r²SCAN+D3(BJ) gives ZrSe2 (No. 186) a B0 of 34 GPa.